HSE06 run on Ca6SeTeS4 [C2, no. 5] finished: calculated Eg = 2.91 eV
r2SCANh run on ordered Cs2SiAs1.5P0.5 [Cm, no. 8] finished: calculated Eg = 1.98 eV
HSE06 run on Fe2Co3Pd [P4mm, no. 99] (remark: doubtful: the cell isn't fully relaxed) finished: calculated Eg = 0.00 eV
PBEsol run on Rb2KPdCl6 [I4/m, no. 87] finished: calculated Eg = 0.00 eV